{"compound": "hafnium disilicide (HfSi2)", "space_group": "Cmcm, no. 63", "system": "Si-rich by 0.2 at.%", "method": "PBEsol + transition-state theory with r²SCAN vibrations", "remark": "the same calculation in r2SCAN missed its lab check on diffusion in compounds; a lower path may exist", "diffusion activation energy Q of Hf along [100] for net transport, not tracer diffusion, at 300 °C [eV]": 3.83, "base-10 logarithm of the net-transport diffusion coefficient of hafnium along [100], as distinct from its tracer value, in cm²/s at 100 °C": -53.4, "base-10 logarithm of the net-transport diffusion coefficient of hafnium along [100], as distinct from its tracer value, in cm²/s at 300 °C": -35.4, "base-10 logarithm of the net-transport diffusion coefficient of hafnium along [100], as distinct from its tracer value, in cm²/s at 400 °C": -30.4}